First-principles data

At the DFT (r2SCAN) level, Pb5SnZnSe7 in R3m (+1% uniaxial strain along [0001]) shows a cell length a of 4.246 Å, a c-axis lattice parameter of 75.20 Å, a D_calc of 7.521 g/cm^3, an avg. NN distance r_NN of 2.905 Å, a smallest first-neighbour distance of zinc of 2.650 Å and a largest Zn–ligand distance in the first coordination shell of 3.024 Å.

According to DFT (r2SCAN), La4NiO8 in Cmmm (-1% strain applied along the [001] axis) has a cell length a of 5.320 Å, a unit cell dimension b of 12.75 Å, a c-axis lattice parameter of 5.254 Å, a D_calc of 6.919 g/cm^3, an avg. NN distance r_NN of 2.095 Å and a smallest first-neighbour distance of nickel of 1.827 Å.